Calculated properties

formula; system; theory; distortion energy of the sheet [eV]
Ir adatom on a free-standing 1T-PtSe₂ monolayer with a nearest-neighbour Se divacancy across the layer, one vacancy in the top and one in the bottom face; transition state for permeation through the layer; r2SCAN+rVV10; 1.00